Computed values

the reaction SiHCl3* → SiCl3* + H* on Si-terminated C54-TiSi2(111) precovered with 3.7 N(CH3)2 per nm², 1.36 nm² cell / RPBE//rev-vdW-DF2 (remark: the barrier may be too high, as the path starts above the reactants' lowest state; the layer rearranges into a higher form than its reference, and a lower one may exist; DFT didn't follow the whole path) / E_TS relative to the gas-phase reactant 2.16 eV
baddeleyite-type HfO2, (Lu_Hf + In_Hf) complex, charge -1, spin 1/2, about C1 symmetry, nucleus: In with 7 O at 2.11 to 2.38 Å, part of the defect, 2.28 Å from the atom with the most spin / hybrid DFT (HSE06) (remark: this charge is never the stable one; the isotropic part lacks core polarization) / ¹¹⁵In HFC tensor principal value closest to zero -53.1 MHz / indium-115 hyperfine tensor eigenvalue with the second-largest absolute value -54.5 MHz / principal ¹¹⁵In hyperfine coupling constant of largest magnitude -57.3 MHz
oxygen vacancy close to the interface between nitrided SiO2 and Si(001), 0.9 Å into the Si from interface 1, at a site bonded to 2 Si, Fermi level at the VBM of Si, against O2 molecules / DFT (r2SCAN) (remark: one site in one model; not checked against measurements) / E^f (q = 0) 4.67 eV / E^f (q = -1) 7.29 eV / E^f (q = -2) 8.51 eV
Cl/Si(100)-(2×1) (1 ML, one Cl per dimer atom), Cl atom (in Cl2S, which has no bond to the surface; bonded to S; one of 2 alike) of reacted SOCl2 (split into Cl2S (with no bond to the surface) and O (on Si)), surface concentration Γ = 0.85 nm⁻² / PBEsol ΔSCF on r²SCAN+rVV10 geometries (remark: its lab check passed, but had no case like this; other products may be lower; less sure, as electrons probably drifted into a level that the hole pulls down) / Cl 2p3/2 BE (vs. E_vac of the adsorbate-free surface, one-point calibration to experiment) 205.27 eV
reaction TaCpN* → Ta(Cp)* + N* on N-terminated ε-TaN(10-11) / rev-vdW-DF2 (remark: this method puts whole depositions too far uphill) / reaction energy with each species adsorbed separately 0.71 eV
Gd,F-codoped t-ZrO2 (P42/nmc) with 12.5% Gd on the cation sublattice and 6.25% F on the anion sublattice, σ = 0, single SQS configuration, Zr28Gd4O60F4 / HSE06 on r²SCAN+rVV10 geometries (remark: the same calculation in r2SCAN+rVV10 missed its lab check) / energy relative to the polar o-phase (Pca2_1) 14.8 meV per formula unit
amorphous InGaZnO4 with an amorphous Al2O3 overlayer, In atom (bonded to 5 O at 2.11 to 2.38 Å; 4.4 Å from the defect's centre; 0.7 Å into the amorphous Al2O3 from the interface) at an O vacancy with added H (charge +3; 3.4 Å into the amorphous Al2O3 from the interface) in a stack / PBEsol ΔSCF on HSE06 geometries (remark: atoms' shifts narrowly missed their lab check; one small model of the interface; includes a wider rearrangement of the stack; atoms move off their sites; the passivant doesn't stay bonded at the defect) / defect-induced shift in the In 3d binding energy of the same atom 0.68 eV / In 3d binding-energy shift excluding final-state screening, vs. the same atom with no defect 0.70 eV / final-state contribution to the In 3d core-level shift relative to the same atom without the defect -0.02 eV
a-InGaZnO (In:Ga:Zn = 1:3:6), O atom (bonded to 1 In, 1 Ga and 2 Zn; 3.87 Å from the defect) at interstitial H (charge -1; as a hydroxyl; nearest metals Ga at 2.5 Å, Zn at 2.7 Å, Ga at 2.8 Å, Zn at 2.9 Å and In at 2.9 Å) / LAK on r²SCAN geometries (remark: such values missed their lab check; a learned potential made the glass; metals trap two of the electrons, and in HSE06 such forms are almost never as stable as charge +1; includes a lasting rearrangement of the glass) / C_Q(¹⁷O) -2.16 MHz
dicobalt hexacarbonyl tert-butylacetylene adsorbed on Si0.5Ge0.5(100)-(2×1), with one Cl on each dimer atom, not dissociated, surface concentration 0.41E14 cm-2 / r²SCAN+rVV10 (remark: one random arrangement of the alloy) / adsorption-induced deformation energy of the surface 0.01 eV / distortion energy of the adsorbate, E_dist,ads 0.02 eV / interaction energy of the deformed adsorbate and surface -0.66 eV / E_c^nl contribution to E_ads -0.49 eV
Zr/Pt(111) (single adatom, B step, triangular microfacet) / transition-state theory on r²SCAN+rVV10 with PBEsol's prefactor (remark: this method missed its lab check on barriers; the adatom is metastable, as it's lower once it enters or rearranges the surface; the slab's magnetism may be an artefact) / interlayer mass-transport rate per path, hopping mechanism, downward, at 25 °C 96 s⁻¹ / interlayer mass-transport rate per path, hopping mechanism, downward, at 100 °C 11000 s⁻¹ / interlayer mass-transport rate per path, hopping mechanism, downward, at 250 °C 2.7e+06 s⁻¹ / interlayer mass-transport rate per path, hopping mechanism, downward, at 400 °C 5.5e+07 s⁻¹
amorphous In-Ga-Zn oxide (In:Ga:Zn = 1:2:1), O atom (bonded to 1 In, 1 Ga and 1 Zn; 3.94 Å from the defect) at an O vacancy with two H 2.2 and 4.7 Å away (charge +2; as one H on metal and a hydroxyl; the missing O was bonded to 2 In, 1 Ga and 1 Zn; the metals nearest to the vacant site are Zn at 2.0 Å, Ga at 2.1 Å, In at 2.5 Å, In at 2.9 Å and Ga at 3.2 Å) / DFT (r2SCAN) (remark: not checked against measurements; a learned potential made the glass; without the cell's charged background, about 0.2 eV higher per unit of positive charge; with the core hole its sign may differ) / initial-state O 1s binding energy relative to the average for oxygen in the defect-free film -0.13 eV / O 1s binding energy shift without final-state effects, relative to the same atom in the absence of the defect -0.21 eV
bare Rh(111), band of the umbrella of CH3 bonded to two Rh (mixed with the antisymmetric deformation of CH3 bonded to two Rh; one mode per cell) at the reacting site after the step AlMe3 → AlMe2* + Me*, 1.0 nm² cell / rev-vdW-DF2 (remark: such values missed their lab check in r2SCAN+rVV10; the product may have lower forms) / vibrational frequency in the harmonic approximation 1282 cm^-1
a-InZnO (In:Zn = 1:2), O atom (bonded to 1 In and 2 Zn; to 1 In and 3 Zn without the defect; 3.45 Å from the defect) at interstitial H (charge +1; as a hydroxyl; nearest metals Zn at 2.3 Å, In at 2.7 Å, Zn at 2.8 Å, In at 2.9 Å and Zn at 3.0 Å) / DFT (r2SCAN) (remark: not checked against measurements; a learned potential made the glass; includes a lasting rearrangement of the glass; without the cell's charged background, about 0.2 eV higher per unit of positive charge; with the core hole its sign may differ) / initial-state O 1s binding energy relative to the average for oxygen in the defect-free film -0.28 eV / O 1s binding energy shift without final-state effects, relative to the same atom in the absence of the defect 0.05 eV
ScAl in Pm-3m, Zr on Al's site, rich limits set by the pure elements or spontaneous vacancies, ignoring other compounds / RPBE on r²SCAN geometries (remark: not checked against measurements) / heat of solution of bulk zirconium at the Sc-rich limit -0.31 eV / heat of solution of bulk zirconium at the Al-rich limit 0.55 eV
gaseous Hf(NH2)2, name: diamidohafnium / binary-encounter-Bethe (BEB) theory on G0W0 levels//ωB97X-D3(BJ) (remark: not checked against measurements; the spin-orbit correction may lower a closed shell slightly too much) / total electron impact ionisation cross-section at 50 eV 12.0 Å² / total electron impact ionisation cross-section at 70 eV 12.1 Å² / total electron impact ionisation cross-section at 100 eV 11.4 Å² / total electron impact ionisation cross-section at 200 eV 8.75 Å² / total electron impact ionisation cross-section at 500 eV 5.05 Å² / total electron impact ionisation cross-section at 1000 eV 3.04 Å²
O3 adsorbed on Ru(10-15) precovered with 2,3-dimethylbutadiene at 1.2 molecules per nm², 1.69 nm² cell, dmbd: 2,3-dimethylbutadiene / r²SCAN+rVV10//rev-vdW-DF2 (remark: the same calculation in rev-vdW-DF2 missed its lab check on clean surfaces; includes a transfer of charge that depends on the cell, and is probably overstated; an adsorbed state may be short-lived; only a state on top of the layer, and a chemisorbed one may have been missed; it may split as it lands) / E_ad (negative = bound) -0.83 eV
monoclinic ZrO2 in P21/c, Nb on Zr's site, charge 0, spin 1/2, about C1 symmetry, nucleus: Zr with 7 O at 2.04 to 2.28 Å, 3.32 Å from the atom with the most spin / DD-PBE0 on HSE06 geometries (remark: hardly checked against measurements for such a metal; the isotropic part lacks core polarization) / axial hyperfine parameter b of ⁹¹Zr (defined by A∥ = a + 2b) -0.41 MHz
α-Al2O3 in R-3c, interstitial Pt, net spin 1 μB at charge -1 and 0 μB at charge -2, in a metastable form at charge -2 / DFT (r2SCAN) (remark: one charge is never the lowest (negative U); such values missed their lab check) / free-to-bound emission linewidth at 0 K (hole capture in charge state -2) 0.58 eV
tetragonal Ta4N3 in I4/mmm, C diffusing interstitially, on the way C takes a site of N and pushes that atom out, at the highest saddle for diffusion within the (001) plane, C next to 5 Ta, host N displaced off the lattice sites / DFT (r2SCAN) / closest C-Ta contact 1.93 angstrom / d(C–nearest occupied ideal Ta site) 1.42 angstrom / shortest C–V_N distance 1.6 angstrom / jump length λ of the carbon atom 3.06 angstrom
a-InGaO (In:Ga = 1:2), In atom (bonded to 5 O at 2.05 to 2.24 Å), pristine, quenched model 6 / LAK on r²SCAN geometries (remark: such values missed their lab check, which had only other elements; a learned potential made the glass) / ¹¹⁵In NQCC (C_Q) -279 MHz
the reaction SiBr3N(CH3)2* → N(CH3)2* + SiBr3* on Mo/Si-terminated tetragonal MoSi2(110) / optB88-vdW//rev-vdW-DF2 (remark: the same calculation in rev-vdW-DF2 missed its lab check; only an estimate, as no saddle converged) / E_TS relative to the gas-phase reactant -1.32 eV
V_O with 2 Al replacing 2 adjacent Hf near the a-HfO2/a-In2O3 interface, at a depth of 1.0 Å in amorphous HfO2 from interface 1 / hybrid DFT (HSE06) (remark: one site in one model; a metastable level; involves a charge at which the stack's own anions bond to each other; this method missed its lab check) / E_t − E_v (+2/+1), a-In2O3 1.49 eV
α-cristobalite SiO2(101) with 4.9 F per nm², Zr atom (in C9H17N2Zr; bonded to 2 N and 5 C, and to F of the surface) of reacted ZrCp(NMe2)3 (split into C9H17FN2Zr (with F from the slab, with no bond to the surface) and C2H6N (on Si)), coverage 0.61 per nm² / r²SCAN ΔSCF on r²SCAN+rVV10 geometries (remark: not checked against measurements; other products may be lower; less sure for a transition metal in a compound) / Zr 3d5/2 BE shift relative to Zr with 3 N and 5 C neighbors in free ZrCp(NMe2)3 molecules 0.98 eV / initial-state part of the Zr 3d5/2 shift (relative to Zr bonded to 3 N and 5 C in gaseous ZrCp(NMe2)3) 1.26 eV / final-state (screening) part of the Zr 3d5/2 shift (relative to Zr bonded to 3 N and 5 C in gaseous ZrCp(NMe2)3) -0.28 eV
Ir(100) with adsorbed CCCH2CH2C(O)O / RPBE//rev-vdW-DF2 (remark: the same calculation in rev-vdW-DF2 missed its lab check) / formation energy (gas-phase references: CH4, H2O, H2) 6.65 eV
aqueous cleavage of the Si-Si bond of SiH(OSiH3)2-SiH3 (a cluster model of silicon's native oxide) by OH⁻ with N(CH3)4⁺, 3 additional explicit water molecules, 1 M preassociated etchant, associative pathway / ωB97M-V/SMD//B3LYP-D4 (remark: this method missed its lab check) / G_rel of the reactant complex (RC) at 25 °C, with the infinitely separated reactants set to zero 25.0 kJ/mol / Gibbs free energy of the first transition state (Si-O bond formation and H transfer) relative to the separated reactants at 25 °C 28.9 kJ/mol / relative Gibbs energy of intermediate 1 (adduct, 25 °C, separated reactants = 0) -12.0 kJ/mol / G_rel of the second TS (Si–Si bond rupture, 25 °C, zero at the isolated reactants) -0.8 kJ/mol / free energy of intermediate 2, with the bond cleaved and a new group on the centre, relative to the isolated reactants at 25 °C -29.0 kJ/mol / TS3 free energy referenced to the free reactants (H transfer, 25 °C) -27.3 kJ/mol
a-InGaZnO (In:Ga:Zn = 10:1:1), O atom (bonded to 4 In; 3.68 Å from the defect) at an O vacancy (charge 0; the missing O was bonded to 4 In; nearest metals In at 1.8 Å, In at 2.0 Å, In at 2.4 Å, In at 2.7 Å and In at 3.9 Å) / DFT (r2SCAN) (remark: not checked against measurements; a learned potential made the glass; with the core hole its sign may differ) / initial-state O 1s binding energy relative to the average for oxygen in the defect-free film -0.56 eV / O 1s binding energy shift without final-state effects, relative to the same atom in the absence of the defect -0.03 eV
Si_2O≡Si• dangling bond with added CH3, near the HfO2/Si(001) interface, 0.5 Å deep in Si, interface 1, top HfO2/Si(001) interface / hybrid DFT (HSE06) (remark: one site in one model; the site was built around H, so may be tight; a lower structure may be missing; not checked against measurements) / passivation reaction energy (negative if exothermic) exchanging atoms with graphite and H2 molecules (Fermi level at mid-gap of Si) -1.69 eV / passivation reaction energy ΔE_r (products minus reactants, CH4 source, 1/2 H2 by-product, E_F at mid-gap of Si) -0.32 eV
HCHO* → HCO* + H* on Mo(110) already carrying 10.7 × 10¹⁴ F adatoms/cm², slab area 1.12 × 10⁻¹⁴ cm² per cell / harmonic transition-state theory on rev-vdW-DF2 (remark: this method missed its lab check on clean surfaces' barriers; the layer rearranges into a higher form than its reference, and a lower one may exist; the layer has a lower arrangement that the search missed) / log10(k_1/s⁻¹), forward step, T = 200 °C 9.6 / log10(k_1/s⁻¹), forward step, T = 300 °C 10.3 / log10(k_1/s⁻¹), forward step, T = 400 °C 10.7 / log10 of the reverse rate constant in s⁻¹ at 300 °C, per site at unit coverages 5.3
Au in Fm-3m, Mo migration by the vacancy mechanism, on Au's site, paired with a vacancy of Au / PBEsol on r²SCAN geometries (remark: the same calculation in r2SCAN missed its lab check on differences between solutes) / diffusion activation energy at the equilibrium vacancy concentration 2.22 eV / E_a for diffusion at constant c_v 1.57 eV
monoclinic Ga2O3, (Ga_i + Zn_Ga) complex, most stable geometry for each charge state / hybrid DFT (HSE06) (remark: not checked against measurements) / lowest principal value of the force dipole tensor at defect charge q = +2, Fermi level at the top of the valence band (positive when it dilates the crystal) 10.4 eV / middle eigenvalue of the elastic dipole tensor, charge state +2, E_F at the valence band maximum (positive for lattice expansion) 17.3 eV / largest principal value of the elastic dipole tensor in charge state +2 with the Fermi level at the VBM (positive for lattice expansion) 22.7 eV
Zr on Mo's site beside O on S's site in free-standing monolayer 2H-MoS2 / hybrid DFT (HSE06) (remark: such sites, shapes and spins missed their lab check) / μ_spin, net, at charge +1 1 Bohr magnetons / minimum Zr–O distance for defect charge +1 2.05 angstrom / Bader charge on Zr (q = +1) 2.06 e / minimum O–Zr distance for defect charge +1 2.05 angstrom / Bader charge on O (q = +1) -1.15 e / minimum Zr–O distance for defect charge 0 2.07 angstrom
the gas-phase abstraction SiH3N(CH3)2 + CF3 → SiH3N(CH2)(CH3) + CHF3 / ωB97M-V//ωB97X-D3(BJ) (remark: this method missed its lab check on activation energies) / H(TS) − H(separated reactants) at 298 K on the doublet (S = 1/2) surface 13.5 kJ/mol